Computed values

| Formula | System | Method | Remark | Result |
|---|---|---|---|---|
| post-reaction complex of the gas-phase protolysis Pt(NH₂)₃F₃ + NH₃ → Pt(NH₂)₄F₂ + HF | in the singlet electronic state | ωB97X-D3(BJ) | spin-contaminated | scissile Pt–F bond distance 3.55 Å; Mayer bond order of the Pt–F bond broken in the reaction 0.03; scissile H–N bond distance 2.64 Å; Mayer bond order of the H–N bond broken in the reaction 0.00; separation of the platinum and nitrogen atoms between which the reaction forms a bond 1.91 Å; Pt-N Mayer bond order (bond formed by the reaction) 1.03 |
| transition structure for formation of PtClF₅ and BCl₂F via gas-phase ligand exchange of PtF₆ with BCl₃ | step 1 of the 2-step triplet mechanism | ωB97X-D3(BJ) | - | scissile Pt–F bond distance 2.12 Å; Mayer bond order of the Pt–F bond broken in the reaction 0.24; scissile B–Cl bond distance 2.32 Å; Mayer bond order of the B–Cl bond broken in the reaction 0.43; separation of the platinum and chlorine atoms between which the reaction forms a bond 3.54 Å; Pt-Cl Mayer bond order (bond formed by the reaction) 0.03 |
| the gas-phase ligand exchange PtF6 + SiH2Cl2 → PtHF5 + SiHCl2F | - | ωB97X-D3(BJ) | - | length of the reacting Pt–F bond in the first reactant 1.82 Å; MBO of the reacting Pt–F bond in reactant 1 0.93; Hirshfeld stockholder charge of the first reactant's platinum atom 1.05 e; length of the silicon–hydrogen bond that reacts in the second reactant 1.47 Å; Mayer's bond order for the reacting silicon-hydrogen bond in the second-listed reactant 0.94; silicon partial charge in reactant 2 (Hirshfeld scheme) 0.35 e |